Computed values

Formula	System	Method	Remark	Average absolute nuclear quadrupole coupling constant C_Q of ¹⁷O across all sites [MHz]	Site-averaged magnitude of the ¹⁷O NMR quadrupolar coupling C_Q (70 sites with 3 metal atoms in the first coordination shell) [MHz]	Site-averaged magnitude of the ¹⁷O NMR quadrupolar coupling C_Q (26 sites with 4 metal atoms in the first coordination shell) [MHz]
a-InGaZnO4 at a low density of 4.75 g/cm³	96 O atoms, defect-free, quenched sample 6	LAK on r2SCAN geometries	such values missed their lab check; a learned potential made the glass	4.00	4.59	2.41